Calculated properties

Within DFT-PBEsol, Ni2Pd3AuZn6 in No. 107 is found to have an energy of formation of -0.41 eV per atom.
Within PET-MAD-S 1.6 (machine-learned potential), Y5RuIr4 in P4/mmm is found to have an energy of formation of -0.79 eV per atom.